Ag2PtZn (space group P4mm, #99) was studied in r2SCAN+SOC, where its formation energy equals -0.19 eV/atom.

Al3CuY2 (space group Cm, #8) was studied in DFT-r2SCAN, where its formation energy equals -0.51 eV/atom.

Within DFT-PBEsol, TaNbMo2 (space group P4/mmm) is found to have a formation energy of -0.16 eV/atom.

Within PET-OMat-S (machine-learned potential), Al2RhS6Sc (space group R-3, #148) is found to have a formation energy of -1.04 eV/atom.